Computed values

Task: estimate the LDA result for orthorhombic Fe₃Ga (Immm) (+1% strain applied along the [010] axis).
Answer: density of states within about 0.2 eV of the Fermi level 1.183 states/eV per atom, mean Fermi velocity 1.859 10⁵ m/s, spin polarisation near the Fermi level -4.83 %, largest spin moment on one atom 1.792 μB, energy relative to the unstrained cell 0.285 meV/atom and uniaxial stress, positive in tension 1.233 GPa
When unstrained Fe3Ga (Fm-3m) is measured, the ordered moment is 1.5 μB (for Fe, 298 K, site A).

Q: What does PBEsol give for orthorhombic MgRuGa (Pmmm) (+2.4% biaxial (100) strain at constant perpendicular cell length)?
A: The density of states within about 0.2 eV of the Fermi level is 0.675 states/eV per atom, the mean Fermi velocity is 4.137 10⁵ m/s, the energy relative to the unstrained cell is 13.55 meV/atom and the mean in-plane stress, positive in tension is 4.606 GPa.

Task: estimate the PBEsol result for rhombohedral titanium tin carbide (Ti₂SnC) (R3m) (lattice fixed to that of Ti₂GaC).
Answer: density of states within about 0.2 eV of the Fermi level 0.401 states/eV per atom and mean Fermi velocity 4.745 10⁵ m/s

Q: What does vdW-DF3-opt1 give for tetragonal Hf₂GaBi₃ (P4̄m2) (at 3 GPa)?
A: The density of states within about 0.2 eV of the Fermi level is 0.443 states/eV per atom.

Q: What does vdW-DF-cx give for D019 YAl3 (P63/mmc)?
A: The density of states within about 0.2 eV of the Fermi level is 0.373 states/eV per atom.

Q: What does PBEsol give for orthorhombic Sc₄BS₃ (Cmmm)?
A: The density of states within about 0.2 eV of the Fermi level is 0.278 states/eV per atom, the shear modulus (Hill average) is 74.28 GPa, the Young's modulus (Hill average) is 181.0 GPa, the Poisson's ratio (Hill average) is 0.218, the longitudinal speed of sound in a polycrystal is 7.563 km/s and the transverse speed of sound in a polycrystal is 4.540 km/s.

Q: What does LDA give for hexagonal MgNb₂B₆ (P6/mmm)?
A: The density of states within about 0.2 eV of the Fermi level is 0.157 states/eV per atom.

Q: What does optPBE-vdW give for tetragonal InSn (P4/mmm) (+1% strain applied along the [100] axis)?
A: The density of states within about 0.2 eV of the Fermi level is 0.553 states/eV per atom and the mean Fermi velocity is 10.40 10⁵ m/s.